DFT results

Bi5GaIn4 (space group I-4m2, No. 119), (1 0 0) facet, 9.6 Å thick film | WC | valence band maximum below the vacuum level 4.01 eV
indium tantalate, (001)-oriented slab, approximately 8 Å thick | HSE06@PBE | valence band maximum below the vacuum level 7.84 eV
stishovite (silica), (1 1 0) facet, 6.0 Å thick film | HSE06 | valence band maximum below the vacuum level 9.46 eV; vs experiment: SiO2 (amorphous): ionisation energy 9.4 eV
Na5Cl3Br2 (space group C2/m, No. 12), (0 0 1) facet, 12.8 Å thick film | HSE06@PBE | valence band maximum below the vacuum level 7.46 eV
Janus PtSSe (space group P3m1), sheet, 1 layer | LDA (remark: doubtful) | valence band maximum below the vacuum level 6.53 eV
BiSnSbTe4 (space group C2/m, No. 12), nanosheet, 1-layer | HSE06@PBE (remark: doubtful) | valence band maximum below the vacuum level 5.05 eV
rock-salt rubidium hydride, (1 1 0) facet, 16.8 Å thick film | optB86b-vdW | valence band maximum below the vacuum level 3.32 eV
Ge2NI (space group Pmn2_1, No. 31), nanosheet, 2-layer-thick film | rev-vdW-DF2 | valence band maximum below the vacuum level 5.26 eV
wurtzite cadmium telluride (space group P6_3mc, No. 186), (11-20) facet, 9.2 Å thick film | PBE+D3(BJ) | valence band maximum below the vacuum level 5.40 eV; vs experiment: CdTe (F-43m): ionisation energy 5.78 eV
alpha-platinum dioxide (space group P-3m1, No. 164), nanosheet, 4-layer-thick film | HSE06@PBE | valence band maximum below the vacuum level 8.02 eV
CdHgTe2 (space group Pmc21), (110) surface, 8.0 Å film | PBEsol+D3(BJ) | valence band maximum below the vacuum level 5.11 eV
MoWO6 (space group Pmn2_1, No. 31), nanosheet, 2-layer-thick film | r²SCAN | valence band maximum below the vacuum level 9.19 eV
AlBN2 (space group Cm, No. 8), (0 1 0) facet, 6.8 Å thick film | HSE06@PBE | valence band maximum below the vacuum level 5.45 eV
Ge2Si (space group Pmn2_1, No. 31), (1 0 0) facet, hydrogen-terminated film, 7.8 Å thick | LDA | valence band maximum below the vacuum level 4.64 eV
InAlO3 (space group R3c, No. 161), (11-20) facet, 5.2 Å thick film | PBE+D3(BJ) | valence band maximum below the vacuum level 6.49 eV
titanium monoxide, (11-20)-oriented slab, thickness ~8 Å, Si replacing the outermost Ti atoms | rVV10 | valence band maximum below the vacuum level 4.28 eV